Computed values

Task: estimate the r2SCAN-L result for a Ge-on-Si substitution (Ge_Si) (next to 1 Ir, 1 Si and 7 Y) in Y2IrSi2 (space group C2/m) (site fraction 1/12) (remark: doubtful: it includes the strain energy of another functional's geometry).
Answer: energy of substitution -0.1 eV